Simulation summary

Compound  Symmetry  Case  Functional  Remark  Result
non-crystalline HfF₄  -  ligand transfer F* + Ga(CH3)3 → CH3* + GaF(CH3)2, which hands CH3 to a top Hf atom (originally bonded to 6 F), periodic surface cell, 1.39 nm² in area  HSE06-D3(BJ)//r2SCAN+rVV10  not checked against measurements; one site of one small amorphous model  binding energy of the reactant on the surface before reaction (negative if bound) -0.90 eV; energy of the separated products relative to the separated reactants 0.91 eV; energy of reaction from the isolated reactants to the adsorbed products, without desorption -0.90 eV; desorption energy of the volatile product 1.81 eV
OH-terminated α-Al₂O₃(0001) with a bridging-OH coverage of 15.3 per nm²  -  reaction O-AlMe(OiPr)* + H2O2 → O-Al(OMe)(OiPr)* + H2O (oxidant's insertion; following O-H* + AlMe2(OiPr) → O-AlMe(OiPr)* + CH4; the grafted Al is bonded to one O and one OH of the surface), slab model with a 1.37 nm² lateral cell  ωB97M-V//r2SCAN+rVV10  not checked against measurements  overall activation energy, largest rise from any state to a later one, with desorption included 1.24 eV
low quartz (silicon dioxide)  -  Re substituting for Si (Re_Si), charge +2, spin 1/2, about C2 symmetry, nucleus: Re with 4 O at 1.77 Å, part of the defect and with the most spin  HSE06  transition-metal guests' couplings missed their lab check; the orbital term is left out, and may be large  anisotropic ¹⁸⁷Re hyperfine constant b (A∥ = a + 2b) 190 MHz
(2×2)-O/Ru(0001) (0.25 ML, hcp hollow)  -  C atom (bonded to 3 H and N; C-N 1.46 Å) of intact adsorbed SiH2(NMe2)2, adsorbate coverage of 0.99 per nm²  RPBE ΔSCF on r2SCAN+rVV10 geometries  its lab check passed, but had no case like this; at best metastable, as a reacted form is lower; a bond of the surface opens  C 1s core-level binding energy relative to E_F (calibrated against one experimental peak) 285.08 eV
interstitial H in amorphous In2O3 (in cells of 150 atoms)  -  150-atom model no. 6, E_F = E_CBM, chemical potential from ½H₂  r2SCAN  a learned potential made the glass; not checked against measurements  site-minimum formation energy, charge +1 -1.86 eV; formation energy at the most stable site in charge state -1 (hydride only at charge -1) 1.09 eV
MgZn3Se4  P-43m  Ag on Zn's site, an ordered alloy  r2SCAN with HSE06 band edges + a polaron self-interaction correction  less sure for a partly filled d or f shell; may be too deep; the host's gap may be too narrow; this method missed its lab check  transition level ε(0/1-) measured from the VBM 0.86 eV; transition level ε(0/1-) measured down from the CBM 1.77 eV
the second transition state in the aqueous cleavage of the Si-N bond of Si(NH2)F2-NHSiH3 (a cluster model of silicon nitride) by H2PO4⁻  -  3 further explicit waters, etchant at 1 mol/L, associative path; at this point: Si-O forms  ωB97M-V/SMD//B3LYP-D4  -  Si-N WBO (bond to leaving group) 0.75; intrinsic atomic orbital partial charge on the central silicon atom 1.89 e; q_IAO(leaving N) -1.20 e; Si-O Wiberg bond order (forming bond) 0.09
4H-SiC  P63mc  B on C's site next to Ga on Si's site, 4H polytype, charge -1, spin 1/2, on the hexagonal site of Si and the quasi-cubic site of C, about Cs symmetry, nucleus: Si with 3 C at 1.89 to 1.90 Å and 1 B at 1.91 Å, 1.91 Å from the atom with the most spin, mean of 2 alike  HSE06  the isotropic part lacks core polarization  eigenvalue of A(²⁹Si) closest to zero 13.2 MHz; ²⁹Si A-tensor principal component of second-largest magnitude 19.2 MHz; largest-magnitude principal component of A(²⁹Si) 21.0 MHz